First-principles data

Compound & Space group & Case & Functional & log10 of the Li tracer diffusivity D* (or its upper limit) from 800 K MD simulations of the pristine crystal with a universal ML force field [cm²/s] & Base-10 logarithm of the lithium ionic conductivity (or its upper limit) in the pristine crystal at 800 K from molecular dynamics with a universal interatomic potential [S/cm] & Arrhenius activation energy of Li diffusivity in the defect-free lattice from MD with a universal interatomic potential [eV] \\
\hline
Li14MgF16 & I4/mmm, No. 139 & element: Li, temperature: 800, vacancies: 0 & PET-MAD, by classical dynamics & -5.92 & -0.67 & 0.50 \\